Simulation summary

tetragonal GeSe2 [I-42d, no. 122], point defect V_Se^{0}, 24-atom cell, Ge-rich | DFT-PBE | formation energy 0.87 eV
Sn2GeSiO8 [P2/m], neutral Sn-on-Si antisite, 48-atom cell, from the pure elements | DFT-PBE (remark: doubtful: it includes the strain energy of another functional's geometry) | formation energy 3.61 eV
cubic Hf4CN3 [Pm-3m, no. 221], point defect V_Hf^{0} (next to 6 N), 32-atom cell, from the pure elements | DFT-r2SCAN (remark: doubtful: it includes the strain energy of another functional's geometry) | formation energy 2.29 eV
trigonal ordered CuIn0.5Al0.5Se2 [P-3m1, no. 164], point defect V_Al^{0}, 32-atom cell, from the pure elements | DFT-PBE (remark: doubtful) | formation energy 3.62 eV
orthorhombic ordered Cs0.75Rb0.25Cl [Cmmm, no. 65], point defect Rb_Cs^{0} (site 2 of 2), 32-atom cell, from the pure elements | PBE+rVV10L (remark: doubtful: it includes the strain energy of another functional's geometry) | formation energy 0.17 eV
triclinic ordered Sb2Se1.5Te1.5 [P-1, no. 2], point defect V_Te^{0} (6-fold site), 30-atom cell, from the pure elements | r2SCAN+D3(BJ) (remark: doubtful: it includes the strain energy of another functional's geometry) | formation energy 1.53 eV
vulcanite (CuTe), point defect V_Cu^{0}, 32-atom cell, Cu-rich | vdW-DF (remark: doubtful: it includes the strain energy of another functional's geometry) | formation energy -0.14 eV
tetragonal Cd3SSe2 [I-4m2, no. 119], point defect Cd_i^{0}, 30-atom cell, from the pure elements | PBE+D3(BJ) (remark: doubtful: it includes the strain energy of another functional's geometry) | formation energy 2.02 eV
rhombohedral ordered PbS0.5Se0.5 [R-3m, no. 166], point defect Pb_Se^{0}, 52-atom cell, from the pure elements | SevenNet-l3i5 (machine-learned potential) | formation energy 2.35 eV
rhombohedral ZnSiPAs [R3m, no. 160], point defect As_P^{0}, 28-atom cell, from the pure elements | DFT (LDA) | formation energy 0.42 eV
trigonal TaW2SnSe3S5 [P3m1, no. 156], point defect V_Se^{0} (next to 3 Ta), 48-atom cell, from the pure elements | PET-MAD-S 1.6 (machine-learned potential) (remark: doubtful: it includes the strain energy of another functional's geometry) | formation energy 2.78 eV
HfSiC2 [P63mc], neutral Si-on-C antisite (next to 1 Hf and 3 Si), under +0.8% of biaxial strain in the (0001) plane (on the ordered crystal's own axes), 32-atom cell, from the pure elements | DFT (LDA) (remark: doubtful: it includes the strain energy of another functional's geometry) | formation energy 0.47 eV
triclinic Ga3Al3AsSb5 [P1, no. 1], point defect As_Ga^{0} (next to 1 As and 3 Sb), 24-atom cell, from the pure elements | DFT (LDA) (remark: doubtful) | formation energy 1.37 eV
WMoSe4 [P-6m2], neutral Mo-on-W antisite, 24-atom cell, from the pure elements | TPSS (remark: doubtful: it includes the strain energy of another functional's geometry) | formation energy -0.41 eV
tetragonal ordered Zn2Sn0.5Si0.5O4 [I-4, no. 82], point defect V_Zn^{0}, 28-atom cell, from the pure elements | DFT-PBEsol | formation energy 6.22 eV
cubic RuCoAl2 [Fm-3m, no. 225], point defect Al_Ru^{0}, 32-atom cell, from the pure elements | DFT-PBEsol | formation energy 0.99 eV
trigonal Bi3Te2Se [P3m1, no. 156], point defect Se_Te^{0} (site 4 of 4), 36-atom cell, from the pure elements | PET-OMAD-S+D3(BJ) (machine-learned potential) | formation energy -0.26 eV
SnGe4SeTe4 [Cm], neutral Te vacancy (site 1 of 4), 30-atom cell, from the pure elements | optB88-vdW (remark: doubtful: it includes the strain energy of another functional's geometry) | formation energy 2.36 eV
LiBO2 [P21/c], neutral B vacancy, 32-atom cell, from the pure elements | DFT-PBEsol | formation energy 9.12 eV
ilmenite-type ZnTiO3, point defect V_Zn^{0}, 40-atom cell, from the pure elements | DFT-PBEsol | formation energy 5.76 eV
rhombohedral ordered In0.5Ga0.5AlO3 [R3, no. 146], point defect V_O^{0} (3-fold site), 40-atom cell, from the pure elements | DFT-r2SCAN (remark: doubtful: it includes the strain energy of another functional's geometry) | formation energy 5.65 eV
rhombohedral Li2BiAsO6 [R3, no. 146], point defect Li_As^{0}, 40-atom cell, from the pure elements | MACE-MPA-0 (machine-learned potential) | formation energy 5.45 eV
monoclinic ZrWAl6 [C2/m, no. 12], point defect Zr_Al^{0} (next to 8 Al, 2 W and 2 Zr), under +1% of biaxial strain in the (001) plane ({101} on the underlying tetragonal axes), 24-atom cell, from the pure elements | DFT-PBEsol | formation energy 0.08 eV
rhombohedral ordered In0.5Ga0.5P0.5As0.5 [R3m, no. 160], point defect V_Ga^{0}, 28-atom cell, from the pure elements | WC (remark: doubtful: it includes the strain energy of another functional's geometry) | formation energy 3.86 eV
hexagonal GeSb4Te7 [P-3m1], neutral Sb-on-Te antisite (site 2 of 4), 36-atom cell, from the pure elements | PET-OMAD-S (machine-learned potential) (remark: doubtful: it includes the strain energy of another functional's geometry) | formation energy 0.41 eV
Mg3HgO4 [Cmmm], neutral O vacancy (next to 2 Hg and 4 Mg), 32-atom cell, from the pure elements | PBE+D3(BJ) (remark: doubtful: it includes the strain energy of another functional's geometry) | formation energy 3.13 eV
Ta6CN2 [P312], neutral C-on-N antisite (site 1 of 2), 27-atom cell, from the pure elements | DFT (LDA) | formation energy 1.78 eV
orthorhombic ordered Zn0.5Hg0.5S0.75Se0.25 [Pmm2, no. 25], point defect S_Se^{0}, 32-atom cell, from the pure elements | DFT-r2SCAN (remark: doubtful: it includes the strain energy of another functional's geometry) | formation energy -0.04 eV
monoclinic ordered In0.5Ga0.25Al0.25N [Pm, no. 6], point defect V_Ga^{0}, 32-atom cell, from the pure elements | MACE-MPA-0 (machine-learned potential) | formation energy 6.23 eV
w-BN [P6_3mc, no. 186], point defect V_N^{0}, 36-atom cell, N-rich | DFT-PBEsol | formation energy 8.00 eV
sylvanite (AuAgTe4), point defect H_i^{0}, 24-atom cell, from the pure elements | DFT-PBEsol | formation energy 0.57 eV
orthorhombic Sr5CdO6 [Pmmm, no. 47], point defect V_Sr^{0} (site 1 of 3), 24-atom cell, from the pure elements | PET-OMat-S (machine-learned potential) | formation energy 7.70 eV